Calculated properties

monoclinic HfO$_{2}$, Br$_{\mathrm{O}}$ center, on the O site with 3 Hf neighbours at a mean 2.08 Å, net spin 0 μB at charge +5 and 1 μB at charge +4 by DD-r2SCAN (remark: it has rearranged away from the named sites; a lower electronic state was found; one charge is never the lowest (negative U); an unsure charge correction; such barriers missed their lab check, and real ones can be far lower) => Marcus barrier height for electron trapping at the defect with charge +5 1.80 eV
c-Si, Se$_{\mathrm{Si}}$-V$_{\mathrm{Si}}$ associate, net spin 1 μB at charge +1 and 2 μB at charge 0 by HSE06 (remark: the spin is unsure; the carrier changes its orbital on the way; such barriers missed their lab check, and real ones can be far lower) => Marcus barrier height for electron trapping at the defect with charge +1 0.11 eV, Marcus barrier height for hole trapping at the defect with charge 0 0.10 eV